Computed values

Task: estimate the LDA result for polar orthorhombic HfO₂ (space group 29) with cation-site Al at 6.25% and compensating O vacancies on 1.56% of the O sublattice ((001) film at +1% biaxial strain, one quasi-random Hf30Al2O63 cell, uniform polarization reversal with oxygen crossing the cation planes, through Pbcm) (remark: the same calculation in r2SCAN+rVV10 missed its lab check; real films switch at far lower fields).
Answer: Ec,int from the path's maximum slope, forward direction 20.2 MV/cm and Ec,int from the path's maximum slope, backward direction 17.0 MV/cm

Q: What does PBEsol give for Pca2₁ Hf₀.₂₅Zr₀.₇₅O₂ with 3.12% Ce on the cation sites (stress-free, one quasi-random Zr24Hf7CeO64 cell, uniform polarization reversal with oxygen crossing the cation planes, through Pbcm) (remark: the same calculation in r2SCAN+rVV10 missed its lab check; real films switch at far lower fields)?
A: The Ec,int from the path's maximum slope, forward direction is 14.8 MV/cm and the Ec,int from the path's maximum slope, backward direction is 14.8 MV/cm.

Task: estimate the PBEsol result for wurtzite AlN with Ca on 16.7% of the cation sites and Ti on 16.7% of the cation sites (stress-free, one quasi-random Al32Ca8Ti8N48 cell, uniform polarization reversal through the layered hexagonal structure) (remark: the same calculation in r2SCAN+rVV10 missed its lab check; real films switch at far lower fields).
Answer: Ec,int from the path's maximum slope, forward direction 18.4 MV/cm and Ec,int from the path's maximum slope, backward direction 16.2 MV/cm

Task: estimate the r2SCAN result for polar orthorhombic (Pca21) ZrO2 with N on 3.12% of the anion sites and compensating vacancies on 1.56% of the O sites (stress-free, Zr32O61N2 cell, uniform polarization reversal with the polar and spacer layers swapping roles) (remark: the same calculation in r2SCAN+rVV10 missed its lab check; real films switch at far lower fields).
Answer: Ec,int from the path's maximum slope, forward direction 8.9 MV/cm and Ec,int from the path's maximum slope, backward direction 5.1 MV/cm